crystal	space group	system	theory	remark	result
Ru$_2$PtNiAl$_4$	P4mm, No. 99	-	r2SCAN meta-GGA	-	ΔE$_f$ -0.83 eV atom⁻¹
La$_2$Pd$_3$CuGa$_4$	P-4m2, No. 115	ε_[100] = -2.4%, uniaxial	MVS	-	density of states within about 0.2 eV of the Fermi energy 0.606 states/eV per atom
ilmenite-type ZnSnO3	R-3	-2% uniaxial strain along [0001]	HSE06 hybrid DFT	-	average transverse strain 0.428 %
Ir$_5$CoAl$_4$	P4/mmm, No. 123	-	r2SCAN meta-GGA	doubtful: the cell isn't fully relaxed	ΔE$_f$ -0.82 eV atom⁻¹